Computed values

Task: estimate the rSCAN result for As2Ca2KRb (P4mm, No. 99).
Answer: m_e* 0.25 m₀

Q: What does DFT (LDA) give for Ag2CaTe2 (P-3m1, No. 164)?
A: The m_e* is 0.11 m₀.

Q: What does hybrid DFT (HSE06) give for GePb5Te6 (C2/m, No. 12) (remark: doubtful)?
A: The m_e* is 0.14 m₀.

Q: What does DFT (LDA) give for Na2PS4Tl (I-42m, No. 121) (remark: doubtful)?
A: The m_e* is 1.52 m₀.